DFT results

Compound & Space group & Case & Method & Remark & Result \\
\hline
Ti$_5$VAg$_8$ & Cmmm, orthorhombic & (001) biaxial strain, ε = +1.2% & SevenNet-0 (machine-learned potential) & not the ground state & energy relative to the unstrained structure 2.144 meV atom⁻¹; ⟨σ$_∥$⟩ (tension positive) 1.610 GPa \\
La$_{12}$PdAuIn$_4$ & P-62m, hexagonal & (0001) biaxial strain, ε = -1.5% & r2SCAN meta-GGA & doubtful & energy relative to the unstrained structure 2.362 meV atom⁻¹ \\
ZrPt$_2$S$_6$ & C2/m, monoclinic & [010] axis strained uniaxially by -1.5% & PET-OMAD-S+D3(BJ) (machine-learned potential) & doubtful: it relaxed to a cell whose proportions differ from the given one's by over 8% & energy relative to the unstrained structure 1.796 meV atom⁻¹; uniaxial stress σ (positive in tension) -2.130 GPa \\
Nb$_8$Ti & I4/mmm, tetragonal & (100) biaxial strain, ε = -3.6% & PET-OMat-S (machine-learned potential) & - & energy relative to the unstrained structure 28.90 meV atom⁻¹; ⟨σ$_∥$⟩ (tension positive) -7.662 GPa \\
stannite Cu$_2$CdSnS$_4$ & I-42m, tetragonal & [110] axis strained uniaxially by -1% & PET-OMat-S (machine-learned potential) & - & energy relative to the unstrained structure 0.489 meV atom⁻¹; uniaxial stress σ (positive in tension) -0.728 GPa \\
ordered Sn$_{0.25}$Si$_{0.75}$O$_2$ & Immm, orthorhombic & [100] axis strained uniaxially by -1.5% & rigid-ion Morse (force field) & - & energy relative to the unstrained structure 2.686 meV atom⁻¹; uniaxial stress σ (positive in tension) -6.329 GPa \\
oxide argyrodite Li$_6$PO$_5$Br & - & (001) biaxial strain, ε = +1% & DFT (PBEsol) & - & energy relative to the unstrained structure 0.529 meV atom⁻¹; ⟨σ$_∥$⟩ (tension positive) 1.097 GPa \\
SnGeSeTe & R3m, rhombohedral & [0001] axis strained uniaxially by +2% & rVV10 & - & energy relative to the unstrained structure 0.973 meV atom⁻¹; uniaxial stress σ (positive in tension) 0.526 GPa \\
PbSn$_2$S$_3$ & P-3m1, trigonal & [1-100] axis strained uniaxially by -2.25% & optPBE-vdW & - & energy relative to the unstrained structure 2.598 meV atom⁻¹; uniaxial stress σ (positive in tension) -1.352 GPa \\
ordered Ta$_{0.5}$Nb$_{0.5}$Pd$_2$ & Cmmm, orthorhombic & biaxially strained by +2% in the (001) plane, cell otherwise fixed & r2SCAN meta-GGA & doubtful & energy relative to the unstrained structure 19.09 meV atom⁻¹ \\
SrSc$_2$S$_3$O & Cmc2$_1$, orthorhombic & (001) biaxial strain, ε = +1.5% & PET-OMat-S+D3(BJ) (machine-learned potential) & - & energy relative to the unstrained structure 3.384 meV atom⁻¹; ⟨σ$_∥$⟩ (tension positive) 1.844 GPa \\
Fe$_5$Co$_2$Ni & I4/mmm, tetragonal & (001) biaxial strain, ε = +1% & PET-OMat-S (machine-learned potential) & - & energy relative to the unstrained structure 1.173 meV atom⁻¹; ⟨σ$_∥$⟩ (tension positive) 1.661 GPa \\
Cu$_2$SiSe$_3$ & P2$_1$/c, monoclinic & (001) biaxial strain, ε = -1.5% & PET-MAD-S 1.6 (machine-learned potential) & - & energy relative to the unstrained structure 2.557 meV atom⁻¹; ⟨σ$_∥$⟩ (tension positive) -1.273 GPa \\
SrRhNiBiSb & P4/nmm & +6.75% shear strain between [100] and [001] & r2SCAN meta-GGA & doubtful & energy relative to the unstrained structure 9.956 meV atom⁻¹ \\
V5CoSi2 & P-4m2 & +1.2% uniaxial strain along [110] & MACE-MPA-0 (machine-learned potential) & - & energy relative to the unstrained structure 1.374 meV atom⁻¹; uniaxial stress σ (positive in tension) 2.957 GPa \\
TaVNi$_6$ & Pmm2, orthorhombic & (010) biaxial strain, ε = +3.6% & PET-OMat-S (machine-learned potential) & - & energy relative to the unstrained structure 35.16 meV atom⁻¹; ⟨σ$_∥$⟩ (tension positive) 12.90 GPa \\
FePd$_8$Cu$_2$ & C2/m, monoclinic & (001) biaxial strain, ε = -1% & EAM (force field) & - & energy relative to the unstrained structure 2.125 meV atom⁻¹; ⟨σ$_∥$⟩ (tension positive) -2.441 GPa \\
ordered Si$_{0.125}$Ge$_{0.875}$ & P-4m2, tetragonal & ε = +3% along [001], all other strain components zero & GFN1-xTB (tight binding) & - & energy relative to the unstrained structure 6.435 meV atom⁻¹; uniaxial stress σ (positive in tension) 2.845 GPa \\
Cs2Rb2AgAuP2 & C2 & +1.2% shear strain between [010] and [100] & PET-OMat-S+D3(BJ) (machine-learned potential) & - & energy relative to the unstrained structure 0.038 meV atom⁻¹; shear stress component 0.040 GPa \\
Mg$_6$GeO$_8$ & Fm-3m, cubic & (001) biaxial strain, ε = -1.6% & MACE-MPA-0 (machine-learned potential) & - & energy relative to the unstrained structure 4.350 meV atom⁻¹; ⟨σ$_∥$⟩ (tension positive) -4.428 GPa \\
Hg$_2$MgSTe$_2$ & I-4m2, tetragonal & (110) biaxial strain, ε = +0.5% & r2SCAN meta-GGA & - & energy relative to the unstrained structure 0.181 meV atom⁻¹; ⟨σ$_∥$⟩ (tension positive) 0.199 GPa \\
Ag$_{12}$NiIn$_3$ & P4/mmm, tetragonal & [001] axis strained uniaxially by -1.2% & MACE-MPA-0 (machine-learned potential) & - & energy relative to the unstrained structure 0.218 meV atom⁻¹; uniaxial stress σ (positive in tension) -0.308 GPa \\
In2BiSb & P21/m & +1.5% biaxial strain in the (100) plane, other dimensions held & MACE-MPA-0 (machine-learned potential) & - & energy relative to the unstrained structure 3.081 meV atom⁻¹; ⟨σ$_∥$⟩ (tension positive) 1.019 GPa \\
BaGe$_3$Te$_4$ & Pm, monoclinic & (100) biaxial strain, ε = -0.75% & PET-OMat-S (machine-learned potential) & - & energy relative to the unstrained structure 0.535 meV atom⁻¹; ⟨σ$_∥$⟩ (tension positive) -0.344 GPa \\
cubic antiperovskite Ba$_3$SnO & - & (001) biaxial strain, ε = +1.5% & BLYP & - & energy relative to the unstrained structure 2.747 meV atom⁻¹; ⟨σ$_∥$⟩ (tension positive) 0.910 GPa \\
HfFe$_2$B$_2$ & I4/mmm, tetragonal & (001) biaxial strain, ε = +1.5% & MACE-MPA-0 (machine-learned potential) & - & energy relative to the unstrained structure 5.904 meV atom⁻¹; ⟨σ$_∥$⟩ (tension positive) 5.853 GPa \\
ordered Hf$_{0.5}$Ti$_{0.5}$Si$_2$ & F222, orthorhombic & (001) biaxial strain, ε = -1.2% & r2SCAN meta-GGA & doubtful & energy relative to the unstrained structure 4.686 meV atom⁻¹ \\
Zr5Si4 & R-3m & +1.5% biaxial strain in the (0001) plane & PET-OMAD-S (machine-learned potential) & - & energy relative to the unstrained structure 2.770 meV atom⁻¹; ⟨σ$_∥$⟩ (tension positive) 1.318 GPa \\
Zr2TiS4Se2 & P3m1 & +2% uniaxial strain along [11-20] & r²SCAN+D3(BJ) & - & energy relative to the unstrained structure 3.268 meV atom⁻¹; uniaxial stress σ (positive in tension) 2.399 GPa \\
Se & C222$_1$, orthorhombic & [100] axis strained uniaxially by -0.5% & rev-vdW-DF2 & - & energy relative to the unstrained structure 0.154 meV atom⁻¹; uniaxial stress σ (positive in tension) -0.244 GPa \\
V$_2$OF$_5$ & C2, monoclinic & biaxially strained by -3.6% in the (001) plane, cell otherwise fixed & r2SCAN meta-GGA & doubtful: the cells may be in different spin or electronic states, so their differences needn't come from the stated change & energy relative to the unstrained structure 4.795 meV atom⁻¹; ⟨σ$_∥$⟩ (tension positive) -2.828 GPa \\
Y$_3$MoO$_6$ & R-3, rhombohedral & (10-10) biaxial strain, ε = +3% & r2SCAN meta-GGA & doubtful: a missing or small moment may come from starting with too little spin, or none & energy relative to the unstrained structure 2.693 meV atom⁻¹; ⟨σ$_∥$⟩ (tension positive) 2.488 GPa \\